DFT results

Calculations on a short-circuited Cr(111)/Hf$_{0.5}$Zr$_{0.5}$O$_{2}$(111)/Cr(111) capacitor with the film in the ferroelectric Pca2_1 phase (6 cation planes thick, ordered alloy, bcc Cr strained to fit the film, abrupt single-domain model, polarization counted from cubic fluorite, at the interface that the polarization points away from) with r2SCAN+rVV10 (remark: not checked against measurements; the electrode is strained by up to 6.0%) yield an areal density of contacts from the film's O to the electrode's Cr of 15.5 per nm², a shortest length of contacts from the film's O to the electrode's Cr of 1.89 Å, a mean length of contacts from the film's O to the electrode's Cr of 2.03 Å, an areal density of contacts from the film's Hf to the electrode's Cr of 17.7 per nm², a shortest length of contacts from the film's Hf to the electrode's Cr of 2.83 Å and a mean length of contacts from the film's Hf to the electrode's Cr of 3.41 Å.